[HSE06-D3(BJ)//r2SCAN+rVV10] hydroxylated monoclinic HfO2(001), with 7.6 bridging OH per nm², reaction O-H* + O-SiH(NMe2)2* → (O)2SiH(NMe2)* + HNMe2 (later ligand exchange; following O-H* + SiH(NMe2)3 → O-SiH(NMe2)2* + HNMe2; the grafted Si is bonded to one O of the surface), 1.06 nm² cell: theoretical initial band gap E_g of the thin slab with its surface states = 4.68 eV, vacuum-aligned highest occupied eigenvalue of the initial slab = -5.93 eV, lowest unoccupied energy level of the starting slab with respect to vacuum = -1.25 eV, theoretical electronic gap of the thin slab model with its surface states in the TS structure = 4.27 eV, theoretical E_gap (thin slab, incl. surface states, after reaction, any gas product removed) = 5.49 eV, slab HOMO energy vs. vacuum after reaction (any gas-phase product removed) = -6.80 eV
[LAK on r2SCAN geometries] amorphous Ga-Zn mixed oxide with a molar Ga-to-Zn ratio of 1:2, Zn atom (bonded to 4 O; 2.10 Å from the defect) at an O vacancy with one H 3.9 Å away (charge -1; as H on metal; the missing O was bonded to 4 Zn; the metals nearest to the vacant site are Zn at 1.6 Å, Zn at 1.8 Å, Zn at 1.9 Å, Zn at 2.1 Å and Zn at 2.9 Å) (remark: such values missed their lab check; a learned potential made the glass; it may ionize in a larger cell; metals trap two of the electrons, and in HSE06 such forms are almost never as stable as charge +1): ⁶⁷Zn quadrupolar coupling constant C_Q = -19.9 MHz
[RPBE//r2SCAN+rVV10] β-Si₃N₄(0001) surface with 6.0 NH₂/nm² and 6.0 NH/nm², reaction N-H* + Si(NCO)4 → N-Si(NCO)3* + HNCO (first ligand exchange), 1.50 nm² cell (remark: not checked against measurements): adsorption energy E_ads of the reactant (negative = exothermic) = 1.00 eV, E_rxn (non-interacting reactants to non-interacting products) = 0.34 eV, net energy change for adsorption plus surface reaction, starting from separated reactants and excluding product desorption = 0.50 eV, desorption energy E_des of the gaseous product = -0.17 eV
[r2SCAN molecular dynamics] clean amorphous InGaZnO₄ surface, one impact of a neutral 5 eV F atom, incident along the normal, aimed at a point 0.1 Å from the highest In atom, on a line that passes 1.69 Å from O at the top and 0.10 Å from In 1.2 Å below the top, slab at 0 K, at the moment of the greatest force on the projectile (remark: the total energy wasn't well conserved; one trajectory, not a mean; a learned potential made the glass): kinetic energy E_kin of the bombarding particle = 0.39 eV
[DFT (r2SCAN)] N at the Σ3 (110) twist grain boundary in bcc W, one solute atom per 0.85 nm² (remark: only its sign was checked against measurements): change in ideal work of separation per segregant atom, Rice-Wang thermodynamic model, segregant remaining at its as-fractured site (negative if embrittling) = -1.77 eV, work of separation with solute minus that without, per area (solute not moved to another surface site after cleavage) = -0.33 J/m^2
[r2SCAN on HSE06 geometries] zircon-type ZrSiO₄, complex of a substitutional F impurity at the O site and a substitutional N impurity at the O site (F(O)–N(O)), charge -1, spin 1/2, about Cs symmetry, nucleus: O with 1 Si at 1.61 Å and 2 Zr at 2.15 to 2.18 Å, 2.15 Å from the atom with the most spin (remark: this charge is never the stable one): spin-up minus spin-down electron count in the atom's Voronoi cell = 0.037 electrons
[RPBE on rescaled r2SCAN geometries] orthorhombic Ni₂Si (nickel silicide) in Pnma, No. 62, free-standing (100) slab, 0.74 nm thick,, 18 atomic layers, both faces Ni-terminated and cut 0.63 Å above the next Ni layer (remark: not checked against measurements): formation energy per atom relative to the parent bulk crystal at 0 K = 0.294 eV/atom, excess energy per unit nominal surface area at 0 K = 1.57 J/m^2
[binary-encounter-Bethe (BEB) theory on G0W0 levels//ωB97X-D3(BJ)] gaseous Mo(PH3), name: (phosphine)molybdenum (remark: not checked against measurements; a species has a lower, rearranged form): electron-impact TICS at 50 eV = 13.2 Å², electron-impact TICS at 70 eV = 13.0 Å², electron-impact TICS at 100 eV = 12.0 Å², electron-impact TICS at 200 eV = 8.97 Å², electron-impact TICS at 500 eV = 5.05 Å², electron-impact TICS at 1000 eV = 3.01 Å²
[rev-vdW-DF2] reaction Rh(EtCp)(CO)2* + O* → Rh(EtCp)(CO)* + CO2* on Rh(111) precovered with 7.6 O per nm², 1.57 nm² cell (remark: the layer has a lower arrangement that the search missed; the layer rearranges into a higher form than its reference, and a lower one may exist; the search may have missed a lower arrangement of the layer): Rh–C distance in the transition state, breaking bond = 2.15 angstrom, forming C-O bond distance at the TS = 1.86 angstrom, modulus of the imaginary harmonic frequency of the transition structure on a rigid slab = 345 cm^-1, net Bader charge on the adsorbate in the activated complex = -0.30 e, ΔZPE‡ (forward) = -0.04 eV
[rev-vdW-DF2] α-cristobalite SiO2(101) with 4.9 single silanols per nm², band of the rock of CH3 bonded to Si (mixed with the antisymmetric Si-C stretch of CH3 bonded to Si; the 2nd highest in wavenumber of 3 such; 2 modes per cell) at the reacting site before the step O-SiMe3* + BCl3 → O-BCl2* + SiMe3Cl (earlier: SiMe3(NMe2) binds at O-H and loses NMe2 as HNMe2), 1.6 nm² cell (remark: not checked against measurements): absolute IR intensity A per cell (E-field perpendicular to the surface) = 0.4 km/mol
[DFT (r2SCAN)] nonpolar orthorhombic Pbcn HfO₂ co-doped with 12.5 cat.% Y and 6.25 cat.% Ti and charge-compensated by vacancies on 3.12% of the oxygen sites, stress-free, one quasi-random Hf26Y4Ti2O62 cell (remark: not checked against measurements): smallest pseudocubic lattice constant = 4.997 angstrom, intermediate pseudocubic lattice parameter = 5.237 angstrom, longest edge of the pseudocubic cell = 5.704 angstrom
[LAK on r2SCAN geometries] a-In–Ga–Zn–O with cation ratio In:Ga:Zn = 1:3:6, O atom (bonded to 1 In, 1 Ga and 1 Zn; 2.90 Å from the defect) at an O vacancy (charge 0; the missing O was bonded to 1 In, 1 Ga and 2 Zn; nearest metals Zn at 1.6 Å, Zn at 1.7 Å, In at 2.2 Å, Ga at 2.4 Å and Zn at 2.8 Å) (remark: such values missed their lab check; a learned potential made the glass): ¹⁷O quadrupole coupling constant (C_Q) = 5.29 MHz